Simulation summary

SevenNet-0 (machine-learned potential) gives RuCo$_3$Si$_8$ in R$\bar{3}$m ((0001) biaxial strain, ε = -1.2%) an energy relative to the unstrained cell of 1.247 meV/atom and a mean in-plane stress, positive in tension of -1.287 GPa.

MACE-MPA-0 (machine-learned potential) gives Sb$_2$WO$_6$ in Aea2 (+4.5% biaxial strain in (010), no Poisson relaxation) (remark: doubtful: it relaxed to a cell whose proportions differ from the given one's by over 8%) an energy relative to the unstrained cell of 49.31 meV/atom and a mean in-plane stress, positive in tension of 1.898 GPa.

PBEsol+D3 gives ordered Zn$_{0.25}$Cd$_{0.75}$O in P$\bar{4}$3m (under uniaxial strain of +1.5% in the [001] direction) an energy relative to the unstrained cell of 0.112 meV/atom and a uniaxial stress, positive in tension of 0.224 GPa.

GGA-PBEsol predicts that MgScAlO$_4$ in R3m (under uniaxial strain of -0.8% in the [11$\bar{2}$0] direction) has an energy relative to the unstrained cell of 0.477 meV/atom and a uniaxial stress, positive in tension of -1.612 GPa.

MACE-MPA-0 (machine-learned potential) predicts that AlB$_4$N$_4$P in R3m (+1.5% biaxial strain in (0001), no Poisson relaxation) has an energy relative to the unstrained cell of 6.014 meV/atom and a mean in-plane stress, positive in tension of 7.998 GPa.

GFN1-xTB (tight binding) predicts that zinc-blende aluminum arsenide (under +1.5% shear between [001] and [110]) has an energy relative to the unstrained cell of 0.568 meV/atom and a shear stress of 0.569 GPa.

PET-MAD-S 1.6 (machine-learned potential) gives stannite copper cadmium tin selenide in I$\bar{4}$2m ((001) biaxial strain, ε = -0.5%) an energy relative to the unstrained cell of 0.211 meV/atom and a mean in-plane stress, positive in tension of -0.276 GPa.

MACE-MPA-0 (machine-learned potential) gives ZrMoCN in P3m1 (under +1.5% shear between [0001] and [11$\bar{2}$0]) an energy relative to the unstrained cell of 0.676 meV/atom and a shear stress of 1.242 GPa.

PET-OMAD-S (machine-learned potential) gives ZrTaSi2 in P21/m (-2.4% uniaxial strain along [001]) an energy relative to the unstrained cell of 5.145 meV/atom and a uniaxial stress, positive in tension of -3.658 GPa.

PET-MAD-S 1.6 (machine-learned potential) predicts that a two-dimensional (2D) nanosheet of BiSbTe$_3$ (under an in-plane biaxial strain of +0.5%) has an energy relative to the unstrained cell of 0.309 meV/atom and a mean in-plane stress, positive in tension of 0.302 N/m.

r²SCAN predicts that ScIn$_2$N$_3$ in Cmc2$_1$ (under uniaxial strain of -1% in the [001] direction) has an energy relative to the unstrained cell of 0.593 meV/atom and a uniaxial stress, positive in tension of -1.156 GPa.

PET-OMat-S (machine-learned potential) gives AuInO2 in P63/mmc (+2.4% uniaxial strain along [11-20], other dimensions held) an energy relative to the unstrained cell of 4.007 meV/atom and a uniaxial stress, positive in tension of 3.385 GPa.

SevenNet-l3i5 (machine-learned potential) gives nickel tungstate in P2/c (under uniaxial strain of +1% in the [100] direction) (remark: not the ground state) an energy relative to the unstrained cell of 0.443 meV/atom and a uniaxial stress, positive in tension of 1.270 GPa.

GGA-PBEsol predicts that tetragonal lead titanate ((110) biaxial strain, ε = -0.5%) has an energy relative to the unstrained cell of 0.511 meV/atom and a mean in-plane stress, positive in tension of -0.996 GPa.

GFN1-xTB (tight binding) predicts that ordered InP$_{0.2}$As$_{0.8}$ in Cm ((001) biaxial strain, ε = -4.5%) has an energy relative to the unstrained cell of 22.30 meV/atom and a mean in-plane stress, positive in tension of -2.843 GPa.

r²SCAN gives SrCu2O2 in I41/amd (-1% biaxial strain in the (110) plane) an energy relative to the unstrained cell of 1.514 meV/atom and a mean in-plane stress, positive in tension of -1.450 GPa.

SevenNet-l3i5 (machine-learned potential) gives GeHf$_2$O$_6$ in C2 ((100) biaxial strain, ε = +3.6%) an energy relative to the unstrained cell of 7.137 meV/atom and a mean in-plane stress, positive in tension of 1.835 GPa.

MACE-MPA-0 (machine-learned potential) gives Al3GaAs4 in P-43m (-2.25% biaxial strain in the (111) plane, other dimensions held) an energy relative to the unstrained cell of 14.95 meV/atom and a mean in-plane stress, positive in tension of -4.735 GPa.

SevenNet-0 (machine-learned potential) predicts that VP$_2$O$_7$ in P2$_1$ ((100) biaxial strain, ε = -2.4%) has an energy relative to the unstrained cell of 5.549 meV/atom and a mean in-plane stress, positive in tension of -2.819 GPa.

GGA-PBEsol predicts that HfZr3O8 in I-42m (+1.5% biaxial strain in the (110) plane, other dimensions held) has an energy relative to the unstrained cell of 5.968 meV/atom and a mean in-plane stress, positive in tension of 5.489 GPa.

PBE+rVV10L predicts that hexagonal-diamond germanium in P6$_3$/mmc (-3% biaxial strain in (0001), no Poisson relaxation) has an energy relative to the unstrained cell of 23.73 meV/atom and a mean in-plane stress, positive in tension of -5.633 GPa.

GGA-PBEsol gives wurtzite indium nitride (+1.5% biaxial strain in (10$\bar{1}$0), no Poisson relaxation) an energy relative to the unstrained cell of 6.093 meV/atom and a mean in-plane stress, positive in tension of 4.302 GPa.

PET-MAD-S 1.6 (machine-learned potential) predicts that Mg5HgSTe2Se3 in Cm (+2.4% biaxial strain in the (100) plane) has an energy relative to the unstrained cell of 5.939 meV/atom and a mean in-plane stress, positive in tension of 1.378 GPa.

CHGNet 0.3.0 (machine-learned potential) gives alpha-cesium chloride ((001) biaxial strain, ε = -1.5%) an energy relative to the unstrained cell of 1.624 meV/atom and a mean in-plane stress, positive in tension of -0.459 GPa.